r²SCAN run on Mg3MnTe4 (I-42m) finished: largest atom-resolved magnetic moment = 4.43 μB, saturation magnetization = 0.00 T, energy gain of the FM state over the most stable alternative spin configuration = -2 meV per magnetic atom
r²SCAN run on Hf₂NiAl₃ (R-3m) finished: largest atom-resolved magnetic moment = 0.39 μB, saturation magnetization = 0.00 T, modulus of the electron spin polarization P(E_F) = 0.00 %, energy gain of the FM state over the most stable alternative spin configuration = -12 meV per magnetic atom
r²SCAN run on Mn11Ge8 (Pnma) finished: largest atom-resolved magnetic moment = 3.58 μB, saturation magnetization = 1.42 T, modulus of the electron spin polarization P(E_F) = 11 %, energy gain of the FM state over the most stable alternative spin configuration = 17.4 meV per magnetic atom [experiment: saturation moment per atom 0.029 μB (Mn11Cr8 type, ferromagnetic state above 150 K)]
r²SCANh run on CaCrF₅ (C2/c) finished: largest atom-resolved magnetic moment = 2.38 μB, saturation magnetization = 0.00 T, energy gain of the FM state over the most stable alternative spin configuration = -3 meV per magnetic atom
r²SCAN run on YHfNi (Cmcm) finished: largest atom-resolved magnetic moment = 0.23 μB, saturation magnetization = 0.00 T, modulus of the electron spin polarization P(E_F) = 0.00 %, energy gain of the FM state over the most stable alternative spin configuration = -4 meV per magnetic atom
r²SCAN run on MnPd₆Zn₅ (Cmmm) finished: largest atom-resolved magnetic moment = 4.13 μB, saturation magnetization = 0.00 T, modulus of the electron spin polarization P(E_F) = 0.00 %, energy gain of the FM state over the most stable alternative spin configuration = -35 meV per magnetic atom
r²SCAN run on MnAu (P4/mmm) finished: largest atom-resolved magnetic moment = 4.20 μB, saturation magnetization = 0.00 T, modulus of the electron spin polarization P(E_F) = 0.00 %, energy gain of the FM state over the most stable alternative spin configuration = -115 meV per magnetic atom [experiment: ordered moment 4.2 μB (body-centred tetragonal, c/a < 1, for Mn)]
r²SCAN+U run on BaV₄O₉ (P2/c) finished: largest atom-resolved magnetic moment = 0.78 μB, saturation magnetization = 0.00 T, energy gain of the FM state over the most stable alternative spin configuration = -3 meV per magnetic atom